DFT results

a free-standing (100) film of 6 cation layers cut from polar orthorhombic (Pca21) Hf0.5Zr0.5O2, polar axis c, Hf and Zr in alternate planes, 1×2 cell, bare, doped with 1 Be for Hf and 1 O vacancy per 51 Å² cell, dopants in the second cation layer at the face with the lower vacuum level before doping
functional: one-shot HSE06 on r²SCAN+rVV10 orbitals and geometries
remark: the same calculation in r2SCAN+rVV10 missed its lab check; the doped film is only metastable; the doped film is only metastable with the dopants in the middle; includes a rearrangement of a face with the dopants in the middle
Be segregation energy relative to the film center, negative when favorable: -1.892 eV per Be

a free-standing (001) film of 6 cation layers cut from monoclinic (P21/c) ZrO2, 2×1 cell, bare, doped with 1 Be for Zr and 1 O vacancy per 54 Å² cell, dopants in the outermost cation layer
functional: one-shot HSE06 on r²SCAN+rVV10 orbitals and geometries
remark: the same calculation in r2SCAN+rVV10 missed its lab check; the doped film is only metastable with the dopants in the middle
Be segregation energy relative to the film center, negative when favorable: -1.785 eV per Be